monoclinic Y4Rh4Ge3 (space group C2/c, #15) was studied in r²SCAN, where its E_f equals -1.02 eV/atom.